Computed values

According to r2SCAN+SOC, a (101)-oriented surface of tetragonal PdSe (palladium(II) selenide) (space group P42/mmc, No. 131) (6.3 Å thick) (remark: doubtful: it includes the strain energy of another functional's geometry) has a specific surface energy of 0.5 J/m2. According to PET-OMAD-S (machine-learned potential), the rhombohedral Mg1 S2(11-20) surface (space group R-3m, No. 166) (9.8 Å thick) has a specific surface energy of 0.6 J/m2. At the DFT-HSE06 level, the tetragonal Ca2 Pd3(100) surface (space group P4/mbm, No. 127) (10.5 Å thick) (remark: doubtful: it includes the strain energy of another functional's geometry) shows a specific surface energy of 0.9 J/m2. At the DFT-HSE06 level, the (100) surface of Cu5Al2Si (space group I4/mmm) (9.4 Å film) (remark: doubtful: it includes the strain energy of another functional's geometry) shows a specific surface energy of 1.3 J/m2.